Task: estimate the ωB97X-D3(BJ) result for gaseous RuS2 (name: ruthenium disulfide) (remark: a ground state's spin is unsure).
Answer: zero-point energy 0.081 eV

Q: What does HSE06 on r2SCAN geometries give for an O atom (bonded to 1 In and 2 Zn; to 2 In and 2 Zn without the defect; 2.65 Å from the defect) at an O vacancy (charge +2; the missing O was bonded to 3 In and 1 Zn; nearest metals Zn at 1.9 Å, In at 2.3 Å, In at 2.4 Å, In at 2.6 Å and In at 3.4 Å) in amorphous In-Ga-Zn oxide (In:Ga:Zn = 3:1:2) (remark: such values missed their lab check; a learned potential made the glass; includes a lasting rearrangement of the glass)?
A: The ¹⁷O quadrupolar coupling constant C_Q is -3.68 MHz.